DFT results

At the PBE level, beta-NiAl (P = 2 GPa) shows a density of states within about 0.2 eV of the Fermi level of 0.419 states/eV per atom and a mean Fermi velocity of 7.322 10⁵ m/s.

At the LDA level, WC-type MoN ((0001) plane strained biaxially by +1.6%) shows a density of states within about 0.2 eV of the Fermi level of 0.534 states/eV per atom, a mean Fermi velocity of 6.262 10⁵ m/s, an energy relative to the unstrained cell of 10.50 meV/atom and a mean in-plane stress, positive in tension of 10.76 GPa.

According to PBEsol, Ba2LaNbO6 (space group P4/mmm, no. 123) (P = 7.5 GPa) has a density of states within about 0.2 eV of the Fermi level of 0.178 states/eV per atom.

At the rSCAN level, RhCo (space group P-6m2, no. 187) shows a density of states within about 0.2 eV of the Fermi level of 0.792 states/eV per atom, a mean Fermi velocity of 4.572 10⁵ m/s, a spin polarisation near the Fermi level of -48.95 % and a largest spin moment on one atom of 2.083 μB.

At the PW91 level, a 2D form of Mo2ReS3Se3 (under an in-plane biaxial strain of -1%) shows a density of states within about 0.2 eV of the Fermi level of 0.467 states/eV per atom.

According to PBE, YNb3C3 (space group P-6m2, no. 187) ((0001) plane strained biaxially by +3%) has a density of states within about 0.2 eV of the Fermi level of 1.097 states/eV per atom, an energy relative to the unstrained cell of 11.16 meV/atom and a mean in-plane stress, positive in tension of 1.716 GPa.

According to r2SCAN, Pd2NiSi6 (space group Immm, no. 71) has a density of states within about 0.2 eV of the Fermi level of 0.262 states/eV per atom.

According to r2SCAN, Mn6AgAlC2 (space group P4/mmm, no. 123) has a density of states within about 0.2 eV of the Fermi level of 0.422 states/eV per atom, a spin polarisation near the Fermi level of -16.47 % and a largest spin moment on one atom of 3.111 μB.

According to PBE, RuCoNiSi6 (space group P3m1, no. 156) (P = 4.5 GPa) has a density of states within about 0.2 eV of the Fermi level of 0.349 states/eV per atom.

At the LDA level, BiO2 (space group P4_2/mnm, no. 136) (P = 4 GPa) shows a density of states within about 0.2 eV of the Fermi level of 0.358 states/eV per atom.

According to PBEsol, D022 VNi3 (P = 3 GPa) has a density of states within about 0.2 eV of the Fermi level of 0.649 states/eV per atom and a mean Fermi velocity of 2.776 10⁵ m/s.

According to LDA, RhSe2 (space group P-3m1) has a density of states within about 0.2 eV of the Fermi level of 0.623 states/eV per atom and a mean Fermi velocity of 5.046 10⁵ m/s.

At the RPBE level, Pd3NiGe4 (space group Pm, no. 6) (P = 5 GPa) shows a density of states within about 0.2 eV of the Fermi level of 0.298 states/eV per atom.

At the rVV10 level, AlInAs2 (space group P-3m1) (at 2 GPa) shows a density of states within about 0.2 eV of the Fermi level of 0.455 states/eV per atom.

At the LDA level, tetragonal BaFe2As2 shows a density of states within about 0.2 eV of the Fermi level of 0.673 states/eV per atom.

At the PBE level, PbGeAs2 (space group R3m, no. 160) shows a density of states within about 0.2 eV of the Fermi level of 0.152 states/eV per atom and a mean Fermi velocity of 3.316 10⁵ m/s.

According to MS2, HfZrNbN3 (space group Imm2, no. 44) ((100) plane strained biaxially by +0.75%) has a density of states within about 0.2 eV of the Fermi level of 0.332 states/eV per atom.

According to LDA (VWN)+SOC, MgPb3 (space group Pm-3m, no. 221) (remark: doubtful) has a density of states within about 0.2 eV of the Fermi level of 0.492 states/eV per atom and a mean Fermi velocity of 6.199 10⁵ m/s.

According to WC, B2 RuTi has a density of states within about 0.2 eV of the Fermi level of 0.254 states/eV per atom and a mean Fermi velocity of 7.477 10⁵ m/s.

According to vdW-DF, Ta3Cr3N4 (space group P4mm, no. 99) (remark: doubtful) has a density of states within about 0.2 eV of the Fermi level of 0.622 states/eV per atom.

At the revPBE level, Sc6BSnSi (space group P-6, no. 174) shows a density of states within about 0.2 eV of the Fermi level of 1.544 states/eV per atom.

At the LDA level, Zn2SSe (space group R-3m, no. 166) shows a density of states within about 0.2 eV of the Fermi level of 0.283 states/eV per atom and a mean Fermi velocity of 4.012 10⁵ m/s.

At the GFN1-xTB (tight binding) level, SnSi3C2Ge2 (space group Pm, no. 6) (under +2.4% shear between [001] and [010]) (remark: doubtful: it relaxed to a cell whose proportions differ from the given one's by over 8%) shows a density of states within about 0.2 eV of the Fermi level of 0.239 states/eV per atom, an energy relative to the unstrained cell of 1.396 meV/atom and a shear stress of 1.160 GPa.

At the LDA level, Fe2Co (space group R32) (-0.75% biaxial strain in the (0001) plane) shows a density of states within about 0.2 eV of the Fermi level of 1.382 states/eV per atom.

At the revPBE level, Pt2CuAl6 (space group I4/mmm, no. 139) ((001) plane strained biaxially by -0.75%) shows a density of states within about 0.2 eV of the Fermi level of 0.361 states/eV per atom.

According to PBE, Zr2Ag (space group I4/mmm, no. 139) (P = 1.5 GPa) has a density of states within about 0.2 eV of the Fermi level of 0.652 states/eV per atom and a mean Fermi velocity of 4.245 10⁵ m/s.

According to r2SCAN, K2TaBiO6 (space group P4/mmm, no. 123) (lattice fixed to that of K2TaNbO6) has a density of states within about 0.2 eV of the Fermi level of 0.069 states/eV per atom.

According to PBE, TaW (space group Amm2, no. 38) has a density of states within about 0.2 eV of the Fermi level of 0.719 states/eV per atom.

According to PBE, Ti (space group P6/mmm) (at 2 GPa) has a density of states within about 0.2 eV of the Fermi level of 0.966 states/eV per atom and a mean Fermi velocity of 2.258 10⁵ m/s.

At the LDA level, Ag2Ga2Se3Te (space group P3m1) (on the lattice of In2Ga2Se3Te) shows a density of states within about 0.2 eV of the Fermi level of 0.725 states/eV per atom.

At the PBEsol level, InSn (space group P6_3/mmc, no. 194) ((11-20) plane strained biaxially by +0.5%) (remark: doubtful) shows a density of states within about 0.2 eV of the Fermi level of 0.545 states/eV per atom and a mean Fermi velocity of 10.92 10⁵ m/s.

At the LDA+SOC level, LaInSb (space group I4_1md, no. 109) (P = 1 GPa) shows a density of states within about 0.2 eV of the Fermi level of 0.444 states/eV per atom.